DFT results

We ran optB86b-vdW on CdH4MgO4 in P1, No. 1 and found that its ΔH_mix relative to H2CdO2 (Cm) and H2MgO2 (Cm) is 8.262 meV/atom.